{"compound": "Sr4SbBiO", "space_group": "I4mm", "method": "LDA", "remark": "doubtful: it includes the strain energy of another functional's geometry", "E_form [eV atom⁻¹]": -1.69}
{"compound": "Ga5 Nb2 Zn1", "space_group": "Cmmm, No. 65", "method": "HSE06", "E_form [eV atom⁻¹]": -0.35}
{"compound": "Rb1 Rh1 Te2", "space_group": "R-3m, No. 166", "method": "PBEsol", "E_form [eV atom⁻¹]": -0.60}
{"compound": "As1 La2 N1", "space_group": "P4/mmm, No. 123", "method": "r2SCAN", "E_form [eV atom⁻¹]": -1.33}
{"compound": "LiNbO3-type ZnGeO3", "space_group": "R3c, No. 161", "method": "PBEsol", "E_form [eV atom⁻¹]": -1.60}
{"compound": "Mg1 S3 Zn2", "space_group": "P63mc, No. 186", "method": "HSE06", "E_form [eV atom⁻¹]": -1.13}
{"compound": "Pb3 Se2 Sn3 Te4", "space_group": "C2/m, No. 12", "method": "r2SCAN", "E_form [eV atom⁻¹]": -0.42}
{"compound": "Co2 P2 Y1", "space_group": "I4/mmm, No. 139", "method": "r2SCAN", "E_form [eV atom⁻¹]": -1.05}
{"compound": "O16 Sn3 Zr5", "space_group": "P1, No. 1", "method": "MACE-MPA-0 (machine-learned potential)", "E_form [eV atom⁻¹]": -2.81}
{"compound": "B1 C1 Nb2", "space_group": "Amm2, No. 38", "method": "HSE06", "E_form [eV atom⁻¹]": -0.45}
{"compound": "Bi1 Cu1 Na2", "space_group": "Cmcm, No. 63", "method": "PBEsol", "E_form [eV atom⁻¹]": -0.16}
{"compound": "Al2 W1 Zn1", "space_group": "I-4m2, No. 119", "method": "HSE06", "E_form [eV atom⁻¹]": -0.12}
{"compound": "F2 K1 Rb1", "space_group": "R-3m, No. 166", "method": "LDA", "E_form [eV atom⁻¹]": -2.87}
{"compound": "C1 Hf1 N5 Ti5", "space_group": "P3m1, No. 156", "method": "PBEsol", "E_form [eV atom⁻¹]": -1.74}
{"compound": "orthorhombic LaTaO4", "method": "r2SCAN", "E_form [eV atom⁻¹]": -3.56}
{"compound": "CdSnGeZnSe4", "space_group": "Pm", "method": "r2SCAN", "E_form [eV atom⁻¹]": -0.50}